r2SCAN meta-GGA predicts that a sheet of Bi5SbS3Te6 (remark: doubtful) has an E_vac − E_CBM of 4.44 eV.
r2SCAN meta-GGA gives Sc3RhGa2 (P4/mmm) a near-Fermi-level density of states (DOS, window half-width ≈ 0.4 eV) of 0.453 states/eV per atom.
MACE-MPA-0 (machine-learned potential) predicts that orthorhombic ZnIn₂SnN₄ (Pmm2, #25) has a Voigt–Reuss–Hill shear modulus of 51.95 GPa, a VRH-averaged elastic modulus E of 136.7 GPa, a highest zone-center phonon frequency of the computed cell of 606.6 1/cm, a Poisson's ratio νH in the Hill approximation of 0.316, a speed of sound (longitudinal, polycrystalline) of 5.453 km s⁻¹ and a transverse elastic wave velocity in the polycrystal of 2.828 km s⁻¹.
HSE06 hybrid DFT gives the (010) surface of Zr2Ti3Si4 (P21/c) (13.5 Å film) a calculated band gap of 0.00 eV.
HSE06 hybrid DFT predicts that hexagonal SrCu₃ (P6₃/mmc, #194) has a near-Fermi-level density of states (DOS, window half-width ≈ 0.2 eV) of 0.321 states/eV per atom.
r2SCAN+rVV10+SOC predicts that Pb replacing Sn (next to 2 Ge and 2 Si) in triclinic SnGe₄Si (P1, #1) (1 in 4) (remark: doubtful: it includes the strain energy of another functional's geometry) has a substitution energy E_sub of 0.64 eV.
MACE-MPA-0 (machine-learned potential) gives the tetragonal MnGe₂ (101) surface (I4/mcm, #140) (13.2 Å film) a surface energy γ of 0.83 J m⁻².
DFT (PBEsol) predicts that a neutral Se-site vacancy (next to 1 Pt and 2 Sn) in a sheet of Sn₂PtS₄Se₂ (27-atom cell) (remark: doubtful) has an E_vac − E_CBM of 4.95 eV.
PET-OMat-S (machine-learned potential) predicts that a neutral Ti-site vacancy (site 2 of 5) in orthorhombic HfTi₇C₂N₂ (Pmm2, #25) (36-atom cell, from the pure elements) has an energy of formation of 3.74 eV.
HSE06 hybrid DFT predicts that the (10-10) surface of Sc2MnRh3 (P-3m1) (11.5 Å film) has a calculated band gap of 0.00 eV.
HSE06+D3 gives a sheet of rhombohedral CaZnAsCl (R3̄m, #166) (1 layer) a mean distance to the closest neighbouring atom of 2.630 Å, a vertical height h between the lowest and highest atoms of 9.807 Å and a unit-cell edge length a of 4.126 Å.
optB88-vdW predicts that the tetragonal Pb₃Sn₂S₄Se (100) surface (I4mm, #107) (8.3 Å film) (remark: doubtful: the cells may differ in a second way, such as a distortion that only some of them made, so their differences needn't come from the stated change) has an IP of 4.47 eV.
LAK predicts that hexagonal Zr₅Al (P6̄2m, #189) has a calculated band gap of 0.00 eV.
HSE06 hybrid DFT gives Ti replacing vanadium (site 2 of 2) in hexagonal V₄InC₂As (P6̄m2, #187) (1 in 16) a substitution energy E_sub of -0.77 eV.
PBEsol+DMFT predicts that Zr replacing Sr in tetragonal SrCuCrAs₂ (I4̄m2, #119) (1 in 5) has a maximum PM-phase persistent d-shell moment of 3.889 μ_B and a largest instantaneous d-shell magnetic moment of 4.051 μ_B.
HISS gives P replacing Se (site 2 of 2) in trigonal Zr₃S₃Se₂Te (P3m1, #156) (7.14% P) a near-Fermi-level density of states (DOS, window half-width ≈ 0.4 eV) of 0.052 states/eV per atom.
r2SCAN+SOC gives Nb replacing Ti in orthorhombic HfTi₂B₄ (Immm, #71) (1 in 10) (remark: doubtful: it includes the strain energy of another functional's geometry) a substitution energy E_sub of -0.01 eV.
HSE06 hybrid DFT gives Cr replacing Sb (3-fold site) in rhombohedral Sb₄Te₃ (R3̄m, #166) (1 in 16) a calculated E_LUMO − E_HOMO of 0.000 eV, a total spin magnetic moment of the cell of 3 μ_B and a largest local magnetic moment (spin contribution) of 3.727 μ_B.
DFT-LDA predicts that the monoclinic Sr₂Ag₂In (010) surface (C2/c, #15) (12.2 Å film) has a calculated band gap of 0.00 eV.
HSE06 hybrid DFT predicts that the (110) surface of CuBO2 (I-42d) (15.2 Å film) has an E_vac − E_CBM of 2.81 eV.
BLYP gives the cubic ScPtPdIn (110) surface (F4̄3m, #216) (9.2 Å film) (remark: doubtful: it includes the strain energy of another functional's geometry) a surface energy γ of 0.75 J m⁻².
HSE06 hybrid DFT predicts that tetragonal DyAgTe₂ (P4̄2₁m, #113) has a net magnetization of 1.25 Bohr magnetons per atom.
HSE12s gives the orthorhombic CsNa₂F₃ (010) surface (Immm, #71) (11.4 Å film) an IP of 7.83 eV.
DFT (PBEsol) gives the orthorhombic SrS₃ (010) surface (Aea2, #41) (16.1 Å film) a surface energy γ of 0.29 J m⁻².
HSE06 hybrid DFT predicts that a (110) film of Ba₂AuSb (about 12 Å thick (on the ordered crystal's own axes), with Bi for the outermost Sb) has a calculated band gap of 0.68 eV.
r2SCAN+SOC gives the tetragonal W₅Mo₃ (110) surface (P4/mmm, #123) (6.7 Å film) a work function Φ of 4.82 eV.
HSE06 hybrid DFT predicts that the (101) surface of Nb5S4 (I4/m) (6.2 Å film) has a near-Fermi-level density of states (DOS, window half-width ≈ 0.2 eV) of 0.360 states/eV per atom.
DFT-LDA predicts that the (100) surface of ZrCoCu2 (I4/mmm) (3.6 Å film) has a near-Fermi-level density of states (DOS, window half-width ≈ 0.2 eV) of 0.974 states/eV per atom.
HISS predicts that Cl substituting for O in Sc2Ti2Sn2O (I4/mmm) (1 in 5) (remark: doubtful: the cells may differ in a second way, such as a distortion that only some of them made, so their differences needn't come from the stated change) has a near-Fermi-level density of states (DOS, window half-width ≈ 0.4 eV) of 0.470 states/eV per atom.
GAM gives a neutral Hf-site vacancy in hexagonal ScHfPt₄In₂ (P6̄m2, #187) (32-atom cell) a near-Fermi-level density of states (DOS, window half-width ≈ 0.4 eV) of 0.550 states/eV per atom.
r2SCAN meta-GGA gives monoclinic Sn₄Hg₂Se₂STe₃ (Pm, #6) an electron effective mass of 0.18 m₀.
MEAM (force field) predicts that orthorhombic Pd₅Ni₄ (Immm, #71) has a mean atomic volume of 13.3 A^3/atom.